First-principles data

the gas-phase dissociative ionization e⁻ + SbCl2(NMe2) → SbCl2 + NMe2⁺ (rearranged) + 2 e⁻ was studied in ωB97M-V//ωB97X-D3(BJ) (remark: not checked against measurements), where its thermochemical onset at 0 K equals 8.12 eV.
the gas-phase dissociative electron attachment e⁻ + TiPh(OMe)3 → Ti(OMe)3 + Ph⁻ was studied in B2GP-PLYP-D3(BJ)//ωB97X-D3(BJ) (remark: not checked against measurements), where its thermochemical onset at 0 K equals 1.99 eV.
the gas-phase dissociative ionization e⁻ + W(CO)4(PMe3) → W(CO)4 + PMe3⁺ + 2 e⁻ was studied in PBE0-D3(BJ)//ωB97X-D3(BJ) (remark: not checked against measurements), where its thermochemical onset at 0 K equals 9.87 eV.
the gas-phase dissociative ionization e⁻ + Ru(allyl)(CO)2 → Ru(allyl)(CO)⁺ + CO + 2 e⁻ was studied in CCSD(T)//ωB97X-D3(BJ) (remark: not checked against measurements), where its thermochemical onset at 0 K equals 8.93 eV.
the gas-phase dissociative electron attachment e⁻ + Si(SiMe3)F3 → Si(SiMe3)F2⁻ + F was studied in CCSD(T)//ωB97X-D3(BJ) (remark: not checked against measurements), where its thermochemical onset at 0 K equals 5.32 eV.
the gas-phase dissociative ionization e⁻ + CuF(hfac) → CuF⁺ + hfac + 2 e⁻ (hfac: hexafluoroacetylacetonato) was studied in B2GP-PLYP-D3(BJ)//ωB97X-D3(BJ) (remark: not checked against measurements), where its thermochemical onset at 0 K equals 13.87 eV.
the gas-phase ion-pair formation e⁻ + Co(NMe2) → Co⁻ + NMe2⁺ (rearranged) + e⁻ was studied in ωB97M-V//ωB97X-D3(BJ) (remark: not checked against measurements; a ground state's spin is unsure; spin-contaminated), where its thermochemical onset at 0 K equals 7.18 eV.
the gas-phase dissociative ionization e⁻ + NiCl2(tmeda) → NiCl2⁺ + tmeda + 2 e⁻ (tmeda: tetramethylethylenediamine) was studied in B2GP-PLYP-D3(BJ)//ωB97X-D3(BJ) (remark: not checked against measurements; a ground state's spin is unsure), where its thermochemical onset at 0 K equals 14.00 eV.
Within B2GP-PLYP-D3(BJ)//ωB97X-D3(BJ), the gas-phase dissociative ionization e⁻ + Hf(NMe2)2(OiPr) → Hf(NMe2)(OiPr) + NMe2⁺ (rearranged) + 2 e⁻ (remark: not checked against measurements) is found to have a thermochemical onset at 0 K of 9.48 eV.
the gas-phase dissociative electron attachment e⁻ + SnMe2(OMe)2 → SnMe2(OMe) + OCH3⁻ was studied in CCSD(T)//ωB97X-D3(BJ) (remark: not checked against measurements), where its thermochemical onset at 0 K equals 2.06 eV.
the gas-phase dissociative electron attachment e⁻ + LaCl2(OtBu) → LaCl(OtBu)⁻ + Cl was studied in ωB97M-V//ωB97X-D3(BJ) (remark: not checked against measurements), where its thermochemical onset at 0 K equals 4.44 eV.
the gas-phase dissociative ionization e⁻ + Hf(OMe)4(OMe2) → Hf(OMe)3(OMe2)⁺ + OCH3 + 2 e⁻ was studied in ωB97M-V//ωB97X-D3(BJ) (remark: not checked against measurements), where its thermochemical onset at 0 K equals 9.17 eV.
the gas-phase dissociative ionization e⁻ + VCl3(NHtBu) → VCl2(NHtBu) + Cl⁺ + 2 e⁻ was studied in ωB97M-V//ωB97X-D3(BJ) (remark: not checked against measurements), where its thermochemical onset at 0 K equals 16.12 eV.
the gas-phase dissociative electron attachment e⁻ + W(vtms)(CO)4 → W(vtms)(CO)3⁻ (rearranged) + CO (vtms: vinyltrimethylsilane) was studied in ωB97M-V//ωB97X-D3(BJ) (remark: not checked against measurements), where its thermochemical onset at 0 K equals 0.03 eV.
Within ωB97M-V//ωB97X-D3(BJ), the gas-phase dissociative ionization e⁻ + Hf(EtCp)(NMe2)3 → Hf(EtCp)(NMe2)2 + NMe2⁺ (rearranged) + 2 e⁻ (remark: not checked against measurements) is found to have a thermochemical onset at 0 K of 9.66 eV.
the gas-phase dissociative electron attachment e⁻ + LaCl2(OtBu) → LaCl2 + OtBu⁻ was studied in ωB97M-V//ωB97X-D3(BJ) (remark: not checked against measurements), where its thermochemical onset at 0 K equals 3.39 eV.